- As2MoNb (P-3m1), (10-10) surface plane, d_slab = 14.4 Å: GGA-PBE density of states within about 0.2 eV of the Fermi level 0.553 states/eV per atom